compound, symmetry, system, theory, remark, result, measured
Sr2PbSn3O6, -, ultrathin sheet, DFT (PBE), doubtful: the cell and its end members may not have kept one structure, mixing enthalpy ΔH_mix with respect to PbSnO2 and SrSnO2 in the same 2D structure -18.63 meV atom⁻¹, -
Ga3Al5Sb3As5, Cm, -, DFT (PBEsol), doubtful: it includes the strain energy of another functional's geometry, energy relative to the composition-weighted average of Ga3Al5Sb8 and Ga3Al5As8 in their Cm forms 30.03 meV atom⁻¹, -
t-HfO2, -, "N dopant on an O site, 12.5% N doping, +1% biaxial strain in the (001) plane", HSE06@PBE, -, calculated largest eigenvalue gap in the neighborhood of the Fermi level 2.869 eV; calculated gap between the highest occupied and lowest unoccupied levels 2.481 eV; total spin magnetic moment of the cell 1 μB; largest local magnetic moment (spin contribution) 0.265 μB, "undoped HfO2 (monoclinic, P21/c): band gap 6.0 eV (approximate)"
Sb2SSeTe, R3m, "sheet, 2 layers", PBE+D3(BJ), -, nearest-neighbor distance averaged over all atoms 2.856 angstrom; distance between the outermost atomic planes 16.38 angstrom; average spacing between neighboring layers 9.525 angstrom, -
Mg2CdZnO4, R3m, "(11-20) surface, 4.7 Å film", vdW-DF, -, EA 4.03 eV, -
rock-salt ScN, Fm-3m, "(001) surface, 4.5 Å film", HSE06 hybrid DFT, -, calculated minimum vertical band gap 1.534 eV, "bulk ScN (rock-salt, Fm-3m): smallest direct gap 2.1 eV"
ThGeO4, I41/amd, -, HSEsol, -, calculated band gap E_g 5.75 eV, -
Sb2OS2, C2/m, -, r²SCAN+D3(BJ), -, orientationally averaged effective hole mass (harmonic average) 1.413 m₀, -
CoPtAl2, P4/mmm, "Pd dopant on a Pt site, 25% Pd substitution", r2SCAN meta-GGA, -, electronic density of states near the Fermi level (within about 0.4 eV) 0.290 states/eV per atom; degree of spin polarisation around E_F 20.24 %; total spin magnetic moment of the cell 3.494 μB; largest local magnetic moment (spin contribution) 1.014 μB, -
cubic BaZrO3, Pm-3m, -, DFT-LDA, -, unit cell dimension a 4.153 angstrom, a = 4.19 Å
rock-salt NaI(110), -, film thickness 6.8 Å, DFT (PBE), -, calculated band gap E_g 2.95 eV, bulk NaI (Fm-3m): band gap 5.8 eV
HfZrSnSe6, Cm, -, PBE+D3(BJ), doubtful: the gap is so narrow that the bands may be crossed or inverted, calculated band gap E_g 0.05 eV, -